- amorphous InGaZnO4 of low density (5.53 g/cm³), Zn atom (bonded to 5 O at 1.99 to 2.37 Å), defect-free, quenched sample 8: r2SCAN with semicore states (remark: such values missed their lab check; a learned potential made the glass; the sign means little, as η is near 1) C_Q (e²qQ/h) of ⁶⁷Zn -15.6 MHz
- bare TiN(100), reaction Ru(tmm)(CO)3 → Ru(tmm)(CO)2* + CO* (Ru(tmm)(CO)3 = tricarbonyl(trimethylenemethane)ruthenium) at a full inhibitor layer of ethanethiol (bound by EtSH → C2H5S* + ½ H2; 5.0 per nm²), less one molecule per cell,, 1.78 nm² cell, gas at 10 Pa: transition-state theory on r2SCAN+rVV10 (remark: not checked against measurements; a higher saddle may lie on the way; from a constrained structure, not a true saddle; with estimated vibrations) log10 of net reaction events per site per second at 150 °C, disregarding competing reactions -17.9, log10 of net reaction events per site per second at 250 °C, disregarding competing reactions -14.9, log10 of net reaction events per site per second at 350 °C, disregarding competing reactions -12.9
- polar orthorhombic ZrO2 with Ti substituting for 6.25% of the cations, (001)-oriented film, ε = -1% (biaxial), one Zr30Ti2O64 special quasirandom structure, monodomain, x1 along the long cell axis, x3 along P referenced to fluorite: DFT (r2SCAN) (remark: not checked against measurements) d33,eff of a clamped film along the film normal -4.26 pm/V
- molybdenum (No. 229), H at an interstitial site: RPBE + defect scattering theory residual resistivity per atomic percent in the dilute limit 0.629 μΩ cm per at.%